Simulation summary

Ba₂AuCu (Amm2, orthorhombic) by HSEsol+SOC -> DOS within ~0.2 eV of EF 0.626 states/eV per atom, Fermi-surface average of vF 4.461 10⁵ m/s